Calculated properties

Task: estimate the LAK on r²SCAN geometries result for GaAlAs2 (P-4m2) with O on 3.12% of the As sites (6.8×10²⁰ cm⁻³) (ordered alloy, periodic array of neutral dopants, at the undoped r2SCAN lattice, site symmetry m, no spin-orbit coupling) (remark: not checked against measurements; another form is close in energy, and other methods may prefer it).
Answer: theoretical mean energy of the majority-spin impurity band in the gap (above the valence band edge) 0.92 eV, theoretical bottom of the majority-spin impurity band in the gap (above the valence band edge) 0.67 eV, theoretical top of the majority-spin impurity band in the gap (above the valence band edge) 0.98 eV, filling of the majority-spin impurity band in the gap 100 %, share on O of the majority-spin impurity band in the gap 8 % and share on O's neighbors of the majority-spin impurity band in the gap 43 %